Relaxed structures from a DFT study of these cases:
- an O vacancy with added 2 H near the interface of amorphous HfO2 on amorphous SiO2
- an O vacancy near the interface of amorphous HfO2 on amorphous SiO2

They can include metastable forms and reference structures, such as a clean host or a free molecule. Learned potentials proposed many of the starting structures, and made any amorphous part.

A periodic cell (H2Hf40O149Si35, charge +2), relaxed in r2SCAN:
226
Lattice="11 0 0 0 11 0 0 0 24.3671" pbc="T T T"
O 7.016 3.691 0.108
Hf 8.034 7.357 0.137
Si 7.981 2.377 0.202
Hf 3.279 10.749 0.232
O 0.781 8.678 0.521
O 1.188 3.261 0.577
Hf 4.339 7.604 0.897
O 7.015 1.253 0.951
O 9.305 2.806 1.088
Hf 10.611 4.63 1.143
O 1.583 0.255 1.289
O 6.253 8.022 1.259
Hf 10.788 10.316 1.294
O 9.038 8.712 1.408
O 8.73 5.815 1.457
Hf 7.256 10.077 1.485
O 3.96 0.877 1.877
O 3.377 9.253 1.893
O 9.043 0.146 1.981
Hf 2.213 2.098 2.069
O 0.659 5.89 2.299
O 4.194 3.367 2.505
O 3.46 6.698 2.477
Hf 5.666 1.946 2.665
O 5.814 10.783 2.922
O 0.205 1.502 2.999
O 7.384 3.011 2.977
O 0.217 9.126 2.982
Hf 9.259 1.891 3.092
O 9.829 4.14 3.24
Hf 7.91 4.968 3.154
Hf 1.656 7.644 3.199
O 7.568 9.18 3.328
O 1.603 3.52 3.418
Hf 9.35 8.302 3.425
Hf 3.706 10.455 3.498
Hf 4.011 5.065 3.639
O 5.985 5.502 3.604
O 2.561 1.02 3.948
Hf 0.407 5.002 4.33
O 8.342 6.67 4.291
O 8.194 0.611 4.374
O 10.936 7.114 4.43
O 2.765 8.754 4.488
O 5.428 1.679 4.629
O 2.214 5.992 4.606
Hf 6.657 10.154 4.841
Hf 1.12 1.995 4.983
O 9.996 2.334 5.193
O 4.662 10.218 5.239
O 3.929 3.893 5.334
O 9.315 9.106 5.339
O 7.634 4.431 5.436
O 6.147 8.217 5.422
O 4.51 6.309 5.563
Hf 6.576 6.258 5.615
O 0.302 0.198 5.802
O 1.311 3.874 5.838
Hf 9.212 0.35 6.072
O 10.201 5.299 6.052
Hf 4.141 8.383 6.098
Hf 9.879 7.323 6.229
Hf 4.504 2.191 6.299
Hf 9.064 3.635 6.542
Hf 2.8 5.186 6.549
O 2.469 1.62 6.622
O 7.311 10.663 6.703
O 8.067 6.81 7.028
O 8.413 1.836 7.188
O 0.49 8.108 7.152
O 2.759 9.747 7.417
Hf 0.829 10.138 7.366
O 3.209 7.045 7.461
O 4.924 0.58 7.556
O 5.954 2.897 7.584
O 9.764 10.325 7.842
O 5.111 8.799 7.878
O 0.066 3.066 8.031
O 3.449 3.725 7.956
O 1.296 5.548 8.019
O 5.859 5.786 8.079
Hf 6.804 0.975 8.225
Hf 1.9 2.292 8.427
O 8.841 4.273 8.481
Hf 1.711 7.456 8.774
O 0.821 0.561 8.897
Hf 7.825 6.065 8.909
Hf 4.056 10.344 8.949
Hf 5.167 4.024 9.194
Hf 10.854 4.676 9.176
O 9.829 6.539 9.221
Hf 4.97 7.403 9.279
O 3.342 1.282 9.484
O 0.449 8.991 9.601
O 6.14 10.474 9.643
O 8.487 1.16 9.685
O 3.225 8.477 9.678
Hf 10.047 10.805 9.734
O 6.996 7.642 9.785
O 3.878 5.801 9.905
O 6.004 2.216 10.051
O 6.912 4.653 10.183
O 1.448 3.572 10.296
O 1.11 6.288 10.494
Hf 7.993 2.953 10.587
O 9.082 9.271 10.681
O 9.918 3.666 10.862
Hf 10.438 7.679 10.892
O 4.024 3.633 11.002
Hf 7.061 9.35 11.044
O 3.9 10.578 11.24
Hf 4.272 1.662 11.319
O 5.151 8.307 11.26
Hf 2.72 5.145 11.35
O 10.535 0.834 11.601
Hf 0.405 2.713 11.8
O 9.022 6.617 11.908
H 9.873 0.535 12.246
Si 4.196 9.282 12.161
O 7.517 10.893 12.208
O 2.343 1.807 12.281
O 7.857 2.454 12.447
O 0.363 7.931 12.587
O 5.459 1.498 12.861
O 3.442 5.894 13.012
O 7.274 8.172 12.986
O 2.953 8.677 12.99
Si 7.031 1.179 13.058
O 0.882 4.101 13.106
Si 8.411 7.023 13.33
O 5.269 9.728 13.332
Si 1.924 1.349 13.796
H 0.478 1.776 13.823
O 1.867 10.785 13.967
Si 0.057 7.589 14.127
Si 6.167 8.652 14.144
O 7.716 5.824 14.153
O 9.569 4.034 14.346
O 9.458 7.785 14.319
Si 4.292 6.039 14.384
O 5.338 7.303 14.395
Si 2.32 9.292 14.364
Si 0.127 4.518 14.526
O 7.428 0.936 14.604
O 5.026 4.605 14.609
O 0.389 6.087 14.59
O 2.795 2.131 14.861
O 1.022 8.559 14.969
Si 8.342 4.733 15.186
O 7.029 9.388 15.294
O 3.436 9.327 15.52
O 3.43 6.305 15.744
O 7.161 3.808 15.795
Si 7.648 10.85 15.768
O 0.652 3.818 15.859
Si 5.544 3.903 15.988
O 9.209 10.903 16.231
O 4.918 2.427 16.261
Si 3.376 1.974 16.384
O 9.118 5.446 16.407
O 3.046 0.49 16.877
O 0.291 1.4 16.864
Si 3.362 9.926 17.028
O 6.848 0.272 17.093
Si 0.876 2.903 17.176
O 4.986 4.804 17.226
Si 4.142 6.201 17.214
O 2.485 2.907 17.357
Si 9.982 0.63 17.474
O 5.259 7.346 17.459
O 4.769 9.854 17.722
O 2.36 9.055 17.934
Si 8.904 5.715 17.986
O 7.557 6.513 18.183
Si 6.169 10.366 18.228
O 9.137 1.795 18.251
O 3.027 6.466 18.353
O 0.161 3.431 18.525
O 10.153 6.57 18.515
Si 6.405 7.507 18.598
O 7.001 9.015 18.56
O 10.326 10.533 18.61
O 8.711 4.327 18.775
Si 2.56 7.878 19.045
Si 9.67 3.084 19.096
O 5.953 0.254 19.535
O 1.164 7.648 19.752
Si 10.633 7.234 19.901
O 5.876 7.104 20.076
Si 9.854 10.187 20.13
O 3.619 8.369 20.186
O 9.808 8.581 20.275
O 8.393 10.779 20.468
Si 6.988 0.523 20.726
O 9.648 2.855 20.707
O 7.169 2.112 20.829
O 10.458 6.145 21.095
Si 4.694 7.551 21.092
O 10.908 10.884 21.15
Si 8.331 2.86 21.66
O 3.91 6.279 21.71
O 7.803 4.334 22.045
O 6.301 10.988 22.078
O 5.385 8.496 22.241
Si 0.417 0.325 22.609
O 0.974 1.864 22.598
Si 10.665 6.564 22.649
O 1.034 7.492 22.584
O 5.185 4.223 22.686
O 2.578 4.109 22.791
Si 3.858 5.142 22.881
Si 6.107 9.722 23.025
O 1.72 10.278 22.95
O 8.521 2.043 23.067
Si 6.667 4.631 23.175
O 9.426 7.432 23.155
Si 1.952 2.798 23.514
Si 1.592 8.66 23.513
O 6.742 6.166 23.595
O 10.798 5.326 23.696
O 10.415 0.006 23.809
O 3.18 8.613 23.847
O 7.487 9.334 23.793
O 3.069 1.785 24.124
O 3.915 5.926 24.29
O 5.239 10.226 24.325

A periodic cell (H2Hf40O149Si35, charge +2), relaxed in r2SCAN:
226
Lattice="11 0 0 0 11 0 0 0 24.3671" pbc="T T T"
O 7.024 3.675 0.099
Hf 8.024 7.35 0.121
Si 7.98 2.355 0.187
Hf 3.267 10.742 0.24
O 0.761 8.662 0.504
O 1.168 3.253 0.587
O 7.016 1.239 0.95
Hf 4.324 7.596 0.902
O 9.305 2.788 1.073
Hf 10.598 4.634 1.137
O 6.239 8.016 1.245
O 1.563 0.244 1.297
Hf 10.777 10.29 1.282
O 8.718 5.804 1.442
O 9.026 8.697 1.409
Hf 7.256 10.072 1.487
O 3.949 0.869 1.883
O 3.373 9.249 1.9
O 9.046 0.136 1.989
Hf 2.2 2.09 2.078
O 0.644 5.887 2.305
O 4.192 3.359 2.506
O 3.448 6.694 2.488
Hf 5.661 1.939 2.667
O 5.812 10.782 2.926
O 0.209 1.528 3.013
O 7.382 3.001 2.972
O 0.212 9.111 2.978
Hf 9.26 1.889 3.091
Hf 7.897 4.96 3.139
O 9.821 4.137 3.233
Hf 1.654 7.638 3.22
O 7.565 9.18 3.333
O 1.622 3.53 3.431
Hf 9.345 8.296 3.433
Hf 3.7 10.451 3.509
Hf 3.994 5.051 3.643
O 5.971 5.493 3.598
O 2.556 1.017 3.955
Hf 0.397 4.999 4.335
O 8.327 6.662 4.274
O 8.201 0.611 4.384
O 10.928 7.11 4.447
O 2.757 8.759 4.503
O 5.428 1.684 4.635
O 2.205 5.993 4.618
Hf 6.658 10.16 4.847
Hf 1.122 2.004 4.994
O 9.994 2.345 5.206
O 4.663 10.221 5.245
O 3.928 3.898 5.347
O 7.616 4.425 5.435
O 6.151 8.225 5.431
O 9.312 9.094 5.351
O 4.51 6.315 5.576
Hf 6.573 6.264 5.597
O 0.301 0.199 5.784
O 1.304 3.882 5.85
Hf 9.213 0.357 6.088
O 10.189 5.295 6.054
Hf 4.144 8.39 6.12
Hf 4.513 2.201 6.311
Hf 9.878 7.32 6.251
Hf 9.044 3.641 6.545
O 2.48 1.631 6.626
Hf 2.795 5.19 6.564
O 7.311 10.671 6.711
O 8.056 6.795 7.031
O 8.423 1.835 7.215
O 0.493 8.097 7.174
Hf 0.843 10.131 7.335
O 2.777 9.757 7.414
O 3.197 7.05 7.472
O 4.926 0.59 7.572
O 5.96 2.9 7.608
O 9.781 10.318 7.846
O 5.111 8.794 7.898
O 3.454 3.729 7.97
O 1.293 5.546 8.041
O 0.08 3.059 8.062
O 5.841 5.785 8.124
Hf 6.805 0.974 8.243
Hf 1.911 2.282 8.441
O 8.849 4.279 8.485
O 0.85 0.537 8.841
Hf 1.713 7.453 8.803
Hf 7.817 6.059 8.92
Hf 4.057 10.357 8.97
Hf 5.162 4.03 9.216
Hf 10.855 4.672 9.19
O 9.825 6.541 9.229
Hf 4.963 7.411 9.313
O 3.344 1.29 9.527
O 0.454 8.986 9.631
O 6.143 10.47 9.633
O 8.523 1.153 9.726
O 3.222 8.503 9.691
Hf 10.074 10.803 9.74
O 6.986 7.63 9.81
O 3.849 5.825 9.934
O 6.008 2.21 10.08
O 6.92 4.645 10.201
O 1.456 3.578 10.326
O 1.103 6.291 10.528
Hf 7.979 2.937 10.622
O 9.088 9.281 10.693
O 9.915 3.636 10.878
Hf 10.43 7.677 10.903
O 4.037 3.658 11.028
Hf 7.068 9.357 11.042
O 5.144 8.339 11.299
O 3.924 10.607 11.296
Hf 4.279 1.684 11.374
Hf 2.72 5.157 11.402
O 10.8 0.77 11.562
Hf 0.411 2.745 11.824
O 9.016 6.604 11.909
H 0.097 0.129 12.229
Si 4.205 9.31 12.223
O 7.397 10.889 12.22
O 2.392 1.882 12.379
O 7.857 2.452 12.479
O 0.331 7.969 12.614
O 5.453 1.554 12.929
O 3.471 5.938 13.046
O 7.257 8.156 12.984
O 2.923 8.731 13.019
Si 7.02 1.187 13.097
O 0.931 4.167 13.102
Si 8.389 7.003 13.323
O 5.248 9.726 13.426
Si 1.889 1.341 13.834
O 1.557 10.781 13.755
H 0.488 1.902 13.871
O 7.702 5.79 14.133
Si 0.023 7.596 14.149
Si 6.198 8.662 14.179
O 9.599 4.046 14.33
O 9.423 7.753 14.333
Si 2.18 9.384 14.318
Si 4.309 6.062 14.43
Si 0.154 4.541 14.523
O 5.364 7.321 14.487
O 7.449 0.934 14.633
O 5.02 4.61 14.637
O 0.399 6.11 14.618
O 2.812 1.829 15.008
O 0.97 8.578 14.999
Si 8.355 4.721 15.172
O 7.129 9.383 15.286
O 3.248 9.681 15.464
O 0.682 3.816 15.842
O 7.176 3.795 15.787
O 3.441 6.319 15.79
Si 7.767 10.835 15.76
Si 5.561 3.889 15.998
O 9.353 10.922 16.141
O 4.952 2.408 16.279
O 9.124 5.443 16.392
Si 3.428 1.939 16.52
O 0.394 1.404 16.879
Si 3.426 9.989 17.04
O 7.089 0.207 17.167
Si 0.923 2.932 17.179
O 5 4.775 17.245
O 3.166 0.558 17.286
O 2.532 2.995 17.35
Si 4.128 6.152 17.267
O 4.967 9.812 17.34
Si 10.059 0.633 17.437
O 5.217 7.298 17.591
O 2.528 9.012 17.934
Si 8.921 5.708 17.975
O 9.2 1.804 18.186
O 7.558 6.477 18.181
Si 6.228 10.299 18.168
O 2.988 6.386 18.392
O 0.194 3.445 18.527
O 10.166 6.577 18.496
O 6.976 8.948 18.647
O 10.352 10.531 18.583
Si 6.407 7.435 18.677
O 8.741 4.319 18.761
Si 9.697 3.074 19.075
Si 2.604 7.837 19.056
O 5.886 0.187 19.459
O 1.172 7.706 19.723
Si 10.649 7.251 19.879
Si 9.841 10.191 20.094
O 5.927 7.008 20.166
O 3.678 8.309 20.19
O 9.803 8.586 20.25
O 8.363 10.774 20.377
Si 6.935 0.475 20.65
O 9.616 2.806 20.679
O 7.122 2.063 20.787
O 10.476 6.157 21.072
Si 4.718 7.49 21.135
O 10.866 10.89 21.144
Si 8.288 2.807 21.622
O 3.888 6.242 21.736
O 7.765 4.285 22.007
O 6.274 10.918 22.006
O 5.379 8.441 22.294
Si 0.392 0.316 22.602
O 0.95 1.855 22.602
Si 10.664 6.563 22.634
O 1.034 7.49 22.568
O 5.168 4.193 22.709
O 2.558 4.092 22.808
Si 3.844 5.111 22.909
O 1.7 10.272 22.939
O 8.485 2.006 23.041
Si 6.096 9.705 23.02
O 9.419 7.427 23.139
Si 6.662 4.603 23.163
Si 1.926 2.783 23.525
Si 1.581 8.656 23.503
O 6.755 6.14 23.573
O 10.794 5.327 23.686
O 7.481 9.337 23.793
O 10.395 10.992 23.805
O 3.166 8.61 23.854
O 3.046 1.774 24.135
O 3.909 5.905 24.312
O 5.227 10.244 24.304

A periodic cell (H2Hf40O149Si35, charge +4), relaxed in r2SCAN:
226
Lattice="11 0 0 0 11 0 0 0 24.3671" pbc="T T T"
O 6.946 3.477 0.111
Hf 8.057 7.344 0.082
Si 8.06 2.284 0.204
Hf 3.263 10.674 0.213
O 1.217 3.292 0.544
O 0.889 8.536 0.515
Hf 4.31 7.533 0.833
O 7.329 1.076 1.098
O 9.319 2.868 1.1
Hf 10.594 4.626 1.099
Hf 10.796 10.181 1.189
O 1.573 0.223 1.34
O 6.211 8.01 1.271
O 8.963 8.865 1.388
O 8.761 5.892 1.481
Hf 7.042 9.933 1.466
O 3.992 0.862 1.829
O 3.417 9.24 1.829
Hf 2.339 2.085 1.923
O 0.641 5.813 2.331
O 9.753 0.332 2.409
O 3.454 6.667 2.428
O 4.093 3.354 2.584
Hf 5.639 1.934 2.753
O 0.382 2.102 2.914
O 0.224 9.011 2.91
O 5.719 10.771 2.946
O 7.316 3.082 2.96
Hf 9.149 2.016 3.176
Hf 7.895 5.065 3.167
Hf 1.636 7.565 3.151
O 9.748 4.186 3.307
O 7.564 9.289 3.341
O 1.208 3.271 3.357
Hf 9.341 8.385 3.454
Hf 3.613 10.425 3.486
O 5.998 5.6 3.623
Hf 4.07 5.139 3.686
O 2.499 1.049 3.9
O 8.344 6.743 4.314
O 8.063 0.719 4.402
Hf 0.286 5.052 4.401
O 2.743 8.711 4.431
O 2.197 5.901 4.525
O 10.926 7.122 4.466
O 5.407 1.7 4.675
Hf 6.568 10.212 4.869
Hf 1.164 1.936 5.142
O 10.011 2.309 5.174
O 4.565 10.253 5.233
O 3.901 3.889 5.318
O 9.336 9.164 5.342
O 6.093 8.255 5.41
O 7.621 4.481 5.462
O 4.483 6.309 5.569
Hf 6.564 6.306 5.69
O 0.297 0.185 5.84
O 1.304 3.893 5.766
Hf 9.181 0.332 6.064
O 10.162 5.327 6.106
Hf 4.09 8.416 6.119
Hf 9.855 7.359 6.265
Hf 4.508 2.25 6.381
Hf 9.03 3.625 6.583
Hf 2.788 5.186 6.565
O 2.475 1.652 6.681
O 7.281 10.671 6.708
O 8.043 6.89 7.059
O 8.412 1.825 7.195
O 0.476 8.097 7.173
O 3.138 7.065 7.418
O 2.744 9.79 7.413
Hf 0.799 10.115 7.441
O 4.921 0.607 7.571
O 5.976 2.929 7.622
O 3.463 3.729 7.941
O 5.079 8.796 7.883
O 9.726 10.367 7.87
O 0.056 3.087 7.983
O 1.299 5.521 8.03
O 5.856 5.822 8.075
Hf 6.796 0.986 8.262
Hf 1.876 2.297 8.527
O 8.814 4.297 8.479
Hf 1.703 7.436 8.806
O 0.802 0.586 8.901
Hf 7.817 6.103 8.943
Hf 4.053 10.365 8.978
Hf 5.152 4.06 9.237
Hf 10.83 4.678 9.174
O 9.834 6.555 9.193
Hf 4.956 7.427 9.323
O 3.342 1.298 9.517
O 0.449 9.007 9.579
O 6.13 10.483 9.628
O 8.489 1.212 9.727
O 3.207 8.502 9.669
O 6.974 7.664 9.809
Hf 10.006 10.863 9.777
O 3.837 5.83 9.904
O 5.987 2.245 10.084
O 6.89 4.698 10.205
O 1.417 3.56 10.297
O 1.089 6.291 10.515
Hf 7.942 2.985 10.65
O 9.072 9.305 10.689
O 9.896 3.659 10.858
Hf 10.425 7.708 10.891
O 4.004 3.671 11.014
Hf 7.047 9.377 11.074
O 5.121 8.348 11.283
O 3.914 10.616 11.279
Hf 4.251 1.695 11.391
Hf 2.702 5.172 11.418
O 10.729 0.802 11.604
Hf 0.374 2.768 11.848
O 9.004 6.628 11.858
Si 4.192 9.323 12.22
O 7.412 10.942 12.189
H 10.987 0.164 12.291
O 2.359 1.894 12.358
O 7.826 2.503 12.498
O 0.323 7.998 12.589
O 5.438 1.562 12.921
O 3.486 5.968 13.015
O 7.259 8.169 12.966
O 2.912 8.759 13.018
Si 7.011 1.213 13.1
O 0.973 4.213 13.065
Si 8.389 7.005 13.293
O 5.271 9.739 13.388
Si 1.877 1.368 13.834
O 1.544 10.81 13.76
H 0.478 1.945 13.868
O 7.715 5.78 14.085
Si 0.023 7.623 14.133
Si 6.205 8.675 14.174
O 9.635 4.062 14.265
O 9.42 7.755 14.301
Si 2.173 9.415 14.323
Si 4.32 6.074 14.411
Si 0.181 4.574 14.501
O 5.371 7.335 14.466
O 7.442 0.945 14.623
O 5.026 4.62 14.6
O 0.421 6.141 14.589
O 2.816 1.869 14.985
O 0.954 8.612 14.987
Si 8.372 4.706 15.122
O 7.135 9.398 15.273
O 3.256 9.698 15.455
O 7.187 3.785 15.73
O 0.7 3.841 15.814
O 3.442 6.325 15.76
Si 7.773 10.851 15.752
Si 5.574 3.898 15.963
O 9.359 10.951 16.121
O 4.956 2.424 16.257
O 9.145 5.409 16.351
Si 3.429 1.966 16.505
O 0.393 1.438 16.863
Si 3.421 10.015 17.034
O 7.095 0.227 17.155
Si 0.928 2.964 17.163
O 5.028 4.799 17.206
Si 4.138 6.165 17.235
O 3.151 0.583 17.262
O 2.536 3.025 17.335
O 4.959 9.845 17.349
Si 10.065 0.657 17.421
O 5.216 7.326 17.549
Si 8.923 5.706 17.928
O 2.52 9.03 17.919
O 7.571 6.507 18.095
O 9.207 1.815 18.196
Si 6.231 10.325 18.158
O 2.998 6.394 18.361
O 10.173 6.572 18.449
O 0.189 3.484 18.504
Si 6.42 7.452 18.619
O 6.976 8.97 18.634
O 10.356 10.535 18.553
O 8.729 4.338 18.753
Si 2.602 7.841 19.023
Si 9.699 3.1 19.062
O 5.913 0.227 19.449
O 1.174 7.695 19.702
Si 10.648 7.244 19.829
O 5.945 7.001 20.108
Si 9.849 10.178 20.054
O 3.675 8.303 20.168
O 9.799 8.574 20.215
O 8.388 10.783 20.382
Si 6.96 0.487 20.64
O 9.639 2.836 20.676
O 7.15 2.067 20.847
O 10.46 6.147 21.031
Si 4.729 7.463 21.068
O 10.897 10.848 21.112
Si 8.341 2.8 21.649
O 3.913 6.205 21.671
O 6.28 10.899 21.982
O 7.816 4.262 22.108
O 5.388 8.389 22.264
O 1.06 7.44 22.526
Si 0.384 0.276 22.57
O 0.945 1.813 22.599
Si 10.681 6.529 22.583
O 2.571 4.046 22.713
O 5.183 4.166 22.7
Si 3.849 5.076 22.831
Si 6.093 9.668 22.96
O 1.694 10.233 22.964
O 8.583 1.977 23.062
O 9.463 7.414 23.142
Si 6.663 4.513 23.226
Si 1.922 2.777 23.469
Si 1.627 8.587 23.462
O 10.789 5.3 23.655
O 6.773 6.035 23.73
O 3.221 8.586 23.777
O 7.449 9.264 23.758
O 10.372 10.937 23.764
O 3.023 1.768 24.152
O 3.865 5.864 24.246
O 5.255 10.236 24.282

A periodic cell (H2Hf40O149Si35), relaxed in r2SCAN:
226
Lattice="11 0 0 0 11 0 0 0 24.3671" pbc="T T T"
O 7.084 3.669 0.083
Si 8.062 2.366 0.199
Hf 8.025 7.367 0.163
Hf 3.273 10.778 0.33
O 0.844 8.641 0.514
O 1.184 3.311 0.575
O 7.126 1.222 0.943
Hf 4.333 7.601 0.959
O 9.362 2.81 1.1
Hf 10.603 4.676 1.142
O 6.248 8.039 1.25
Hf 10.819 10.253 1.233
O 1.523 0.316 1.348
O 9.062 8.732 1.409
O 8.7 5.83 1.462
Hf 7.329 10.117 1.525
O 3.966 0.886 1.94
O 3.396 9.296 1.927
O 9.189 0.176 2.039
Hf 2.283 2.227 2.136
O 0.596 5.99 2.263
O 4.321 3.332 2.48
O 3.438 6.726 2.524
Hf 5.722 1.926 2.78
O 5.842 10.773 2.937
O 7.456 2.981 3.005
O 0.228 9.147 2.98
O 0.348 1.885 3.119
Hf 9.321 1.93 3.147
O 1.985 3.943 3.202
O 9.85 4.173 3.232
Hf 7.883 4.975 3.197
Hf 1.66 7.671 3.256
O 7.593 9.169 3.328
Hf 9.381 8.31 3.452
Hf 3.864 4.983 3.638
O 5.96 5.455 3.607
Hf 3.699 10.502 3.565
O 2.579 1.115 4.005
Hf 0.429 5.036 4.284
O 8.344 6.672 4.303
O 8.187 0.601 4.367
O 10.912 7.122 4.431
O 2.719 8.831 4.522
O 5.356 1.675 4.696
O 2.174 6.086 4.676
Hf 6.67 10.108 4.87
Hf 1.1 1.9 5.152
O 9.965 2.281 5.25
O 4.685 10.175 5.248
O 3.908 3.896 5.36
O 7.647 4.418 5.422
O 6.149 8.176 5.431
O 9.301 9.079 5.367
Hf 6.507 6.209 5.602
O 4.471 6.299 5.593
O 0.259 0.106 5.697
O 1.293 3.854 5.697
O 10.197 5.268 6.013
Hf 9.17 0.35 6.116
Hf 4.117 8.352 6.147
Hf 9.798 7.239 6.235
Hf 4.389 2.201 6.418
Hf 9.069 3.62 6.58
Hf 2.758 5.152 6.611
O 2.411 1.62 6.724
O 7.293 10.638 6.72
O 8.001 6.727 7.039
O 8.325 1.846 7.176
O 0.432 7.951 7.159
Hf 0.775 9.962 7.224
O 2.748 9.649 7.344
O 4.897 0.532 7.541
O 3.194 6.991 7.514
O 5.881 2.877 7.665
O 9.802 10.403 7.842
O 0.013 3.076 7.944
O 5.083 8.752 7.907
O 3.403 3.712 7.977
O 1.242 5.511 8.031
O 5.784 5.756 8.152
Hf 6.761 0.978 8.255
O 8.791 4.241 8.507
O 1.006 0.296 8.682
Hf 1.708 2.183 8.719
Hf 1.692 7.401 8.832
Hf 7.756 6.02 8.942
Hf 3.984 10.331 8.927
Hf 10.81 4.655 9.204
O 9.766 6.511 9.239
Hf 5.064 4.017 9.268
Hf 4.909 7.371 9.349
O 3.381 1.281 9.509
O 0.457 8.945 9.559
O 6.098 10.46 9.624
O 8.457 1.175 9.676
O 3.197 8.489 9.698
O 6.964 7.617 9.808
Hf 10.243 10.995 9.755
O 3.785 5.795 9.983
O 5.954 2.197 10.115
O 6.859 4.631 10.224
O 1.407 3.66 10.266
O 1.051 6.312 10.533
Hf 7.957 2.933 10.604
O 9.093 9.358 10.625
O 9.864 3.65 10.893
Hf 10.373 7.75 10.85
Hf 7.102 9.375 10.973
O 3.947 3.616 11.077
O 5.153 8.315 11.304
O 3.894 10.569 11.266
Hf 4.243 1.645 11.363
Hf 2.565 5.078 11.454
Hf 0.29 2.466 11.656
O 10.323 0.645 11.8
O 9.008 6.644 11.912
Si 4.198 9.288 12.195
O 7.403 10.881 12.23
O 2.3 1.716 12.283
H 9.642 0.337 12.416
O 7.796 2.45 12.475
O 0.288 8.1 12.552
O 5.398 1.508 12.949
O 1.019 4.109 12.924
O 3.424 5.907 13.05
O 7.273 8.194 12.995
O 2.933 8.698 13.017
Si 6.97 1.182 13.079
Si 8.407 7.042 13.331
O 5.219 9.73 13.416
Si 1.88 1.34 13.803
H 0.458 1.81 13.852
Si 0.045 7.62 14.061
O 1.79 10.782 14.062
O 9.63 4.043 14.248
O 7.738 5.822 14.151
Si 6.168 8.657 14.151
Si 0.216 4.507 14.308
O 9.453 7.782 14.341
Si 4.304 6.04 14.386
O 0.404 6.09 14.386
O 5.36 7.296 14.426
Si 2.296 9.294 14.39
O 7.429 0.93 14.615
O 5.056 4.609 14.604
O 2.825 2.09 14.842
O 1.026 8.504 14.982
Si 8.412 4.71 15.125
O 7.038 9.38 15.316
O 3.408 9.34 15.557
O 7.219 3.786 15.745
O 0.721 3.862 15.703
O 3.463 6.288 15.769
Si 7.66 10.843 15.765
Si 5.602 3.902 15.962
O 9.228 10.904 16.22
O 4.941 2.442 16.26
Si 3.395 1.985 16.362
O 9.172 5.401 16.378
O 0.29 1.467 16.769
O 3.071 0.521 16.934
Si 0.885 2.978 17.045
O 6.886 0.274 17.106
Si 3.375 9.948 17.054
O 5.083 4.816 17.218
Si 4.202 6.192 17.216
O 2.488 2.953 17.294
Si 10.017 0.673 17.421
O 5.29 7.363 17.475
O 4.793 9.873 17.733
Si 8.94 5.722 17.941
O 2.398 9.06 17.98
O 7.612 6.557 18.129
O 9.165 1.825 18.213
Si 6.197 10.377 18.238
O 0.152 3.509 18.393
O 3.093 6.447 18.368
O 10.192 6.567 18.492
Si 6.447 7.513 18.599
O 7.023 9.028 18.588
O 10.42 10.605 18.569
O 8.709 4.355 18.764
Si 9.698 3.124 19.04
Si 2.616 7.856 19.058
O 6.005 0.271 19.545
O 1.22 7.588 19.752
Si 10.67 7.241 19.875
O 5.931 7.085 20.078
Si 9.944 10.23 20.082
O 3.67 8.348 20.201
O 9.888 8.624 20.2
O 8.479 10.812 20.421
Si 7.068 0.536 20.714
O 9.717 2.891 20.656
O 7.253 2.124 20.814
O 10.432 6.194 21.092
Si 4.76 7.549 21.11
O 0.003 10.903 21.113
Si 8.415 2.879 21.641
O 3.979 6.284 21.75
O 7.854 4.342 22.021
O 6.408 0.002 22.072
O 5.449 8.53 22.222
Si 0.472 0.32 22.599
O 1.026 1.861 22.616
Si 10.649 6.615 22.649
O 1.038 7.523 22.558
O 5.234 4.213 22.693
O 2.626 4.111 22.81
Si 3.914 5.137 22.916
O 8.622 2.071 23.05
Si 6.125 9.766 23.039
O 1.771 10.278 22.967
Si 6.724 4.619 23.167
O 9.422 7.494 23.165
Si 1.652 8.65 23.505
Si 1.971 2.817 23.555
O 6.79 6.158 23.569
O 10.777 5.366 23.678
O 10.429 10.96 23.747
O 7.484 9.371 23.843
O 3.226 8.583 23.866
O 3.08 1.822 24.203
O 3.972 5.909 24.329
O 5.202 10.311 24.265
